Task: estimate the optB86b-vdW result for $\mathrm{F_{O}}$ in Zn$_2$CsBO$_3$Cl$_2$ [R32] (substitution level 1/12).
Answer: calculated max. energy gap near E$_F$ 3.705 eV and calculated E$_{LUMO}$ − E$_{HOMO}$ 0.000 eV

Q: What does r2SCAN+SOC give for $\mathrm{Cu_{Zn}}^{0}$ in ZnCu$_2$Au [P4/mmm] (periodic cell with 32 atoms)?
A: The near-Fermi-level density of states (DOS, window half-width ≈ 0.4 eV) is 0.291 states/eV per atom.

Task: estimate the r2SCAN+D3(BJ) result for In$_3$Sc$_4$N$_7$ [Imm2].
Answer: calculated max. energy gap near E$_F$ 1.496 eV and calculated E$_{LUMO}$ − E$_{HOMO}$ 1.496 eV

Task: estimate the GGA-PBEsol result for Ta substituting for Cu in 2H-CuAlO2 [P63/mmc] (25% Ta) (remark: doubtful: differences from other cells or methods may come from unequal k-meshes, smearings or other settings).
Answer: maximum local spin moment 0.149 μB

Q: What does r²SCAN give for the (100) surface of SrCa4S5 [C2/m] (11.6 Å film)?
A: The specific surface energy is 1.32 J/m².

Q: What does r2SCAN+rVV10 give for BiRb$_3$F$_6$ [R3]?
A: The calculated max. energy gap near E$_F$ is 5.298 eV and the calculated E$_{LUMO}$ − E$_{HOMO}$ is 5.298 eV.

Task: estimate the HSE result for SnZr$_3$O$_8$ [P$\bar{4}$3m].
Answer: calculated max. energy gap near E$_F$ 5.774 eV and calculated E$_{LUMO}$ − E$_{HOMO}$ 5.774 eV

Q: What does r2SCAN-L give for Ga substituting for Sn in ZrIrSn [P-62c] (1 in 12) (remark: doubtful: it includes the strain energy of another functional's geometry)?
A: The substitution energy is -0.32 eV.